{"formula": "GeO₂/Ge(001) interface with a nearby oxygen vacancy", "case": "4.9 Å deep in the a-GeO₂ layer measured from interface 2, bonded to 2 Ge", "xc": "HISS", "remark": "one site in one model; shallow levels aren't counted", "q(EF = E_VBM), Ge [e]": 1, "thermodynamically stable charge state for EF at the Ge CBM [e]": -2}